DFT results

Within r2SCAN, AuNV2 (R-3m) is found to have a formation energy of -0.75 eV/atom.
AgO7P2V (P21/c) was studied in r2SCAN+U, where its formation energy equals -2.26 eV/atom.
Ca2Ag3AlGe4 (P-4m2) was studied in r2SCAN, where its formation energy equals -0.30 eV/atom.
Within r2SCAN, Cr2K3MnS6 (C2/m) is found to have a formation energy of -1.20 eV/atom.
Within r2SCAN, GeH2K3NO3 (P-1) is found to have a formation energy of -1.36 eV/atom.
AsSbSc2 (P63/mmc) was studied in r2SCAN, where its formation energy equals -1.35 eV/atom.
Within r2SCAN+U, NiO8Tc2Tl (C2/m) is found to have a formation energy of -1.49 eV/atom.
Within r2SCAN+rVV10, Cs5H6Rb (C2/m) is found to have a formation energy of -0.29 eV/atom.